Simulation summary

Crystal & Theory & Remark & Result \\
\hline
decomposition of surface-bound MoO$_{2}$F$_{2}$ to surface-bound MoO$_{2}$F and fluorine adatom on Mo(321) & harmonic transition-state theory on r²SCAN+rVV10//rev-vdW-DF2 & the same calculation in rev-vdW-DF2 missed its lab check on barriers; it probably has a faster way to split & log10(k$_{f}$/s⁻¹) at 200 °C 7.9; log10(k$_{f}$/s⁻¹) at 300 °C 8.8; log10(k$_{f}$/s⁻¹) at 400 °C 9.5; common logarithm of the rate constant of the back reaction in s⁻¹ per site, at 300 °C and unit coverages 2.6; log10 of the reaction probability per gas-surface collision at 300 °C 0.0 \\
CH$_{3}$C(O)NC* + O* → CH$_{2}$C(O)NC* + OH* step on the (10$\bar{1}$5) surface of Ru & harmonic transition-state theory on RPBE//rev-vdW-DF2 & the barrier may be too low, as DFT didn't follow the whole path & log10 of the forward rate constant in s⁻¹ at 200 °C, per site at unit coverages -4.1; log10 of the forward rate constant in s⁻¹ at 300 °C, per site at unit coverages -1.3; log10 of the forward rate constant in s⁻¹ at 400 °C, per site at unit coverages 0.7; common logarithm of the rate constant of the back reaction in s⁻¹ per site, at 300 °C and unit coverages 1.2 \\